Calculations on Cd1 In2 [I4/mmm] with SCAN yield a density of states within about 0.2 eV of the Fermi energy of 0.397 states/eV per atom.
With DFT-PBE, we obtain for Zr2Si (dizirconium silicide) [I4/mcm] a density of states within about 0.2 eV of the Fermi energy of 0.500 states/eV per atom.
With DFT-PBEsol, we obtain for ordered Hf0.6Zr0.4N [Immm] (-1.5% uniaxial strain along [010]) a density of states within about 0.2 eV of the Fermi energy of 0.288 states/eV per atom, a strain-induced change in total energy of 4.803 meV atom⁻¹ and a uniaxial normal stress (compression negative) of -9.296 GPa.
With rSCAN, we obtain for ZrCo2 [Fd-3m] a density of states within about 0.2 eV of the Fermi energy of 1.207 states/eV per atom.
Calculations on Fe (iron) [Fm-3m] with LDA (VWN) (remark: doubtful) yield a density of states within about 0.2 eV of the Fermi energy of 1.608 states/eV per atom and an average band velocity magnitude at E_F of 3.790 10⁵ m/s.
With DFT-PBEsol, we obtain for NbRu [P4/mmm] (+2.4% uniaxial strain along [110], other dimensions held) a density of states within about 0.2 eV of the Fermi energy of 1.192 states/eV per atom, an average band velocity magnitude at E_F of 4.471 10⁵ m/s and a uniaxial normal stress (compression negative) of 7.449 GPa.
Calculations on S4 Ta1 W1 [P-6m2] with PBE+D3(BJ) yield a density of states within about 0.2 eV of the Fermi energy of 0.388 states/eV per atom.
With DFT (LDA), we obtain for Ga2 N1 P1 [P3m1] (-1.5% biaxial strain in the (0001) plane, other dimensions held) a density of states within about 0.2 eV of the Fermi energy of 0.082 states/eV per atom, a strain-induced change in total energy of 5.897 meV atom⁻¹ and an avg. in-plane stress (+ = tension) of -4.263 GPa.